According to DFT (r2SCAN), nitrogen at a coherent Σ3 (111)[1-10] twin boundary in face-centered cubic rhodium (segregant areal density 1.33 nm^-2) (remark: this method missed its lab check; the solute's site lies off the boundary plane) has a solute segregation energy from its most stable site in bulk Rh to the most favourable segregation site (negative for exothermic segregation) of 0.00 eV.

At the DFT (r2SCAN) level, O diffusing along the Rh(111)/TiN(111) CSL interface (Ti termination) (16:13 surface unit cells, twist angle 13.9°, in-plane strain in TiN of -0.4% and -0.4%) (remark: this method missed its lab check; an idealized interface) shows a ΔE_seg (reference: most stable solute site in bulk Rh, negative = segregation favored) of -2.79 eV.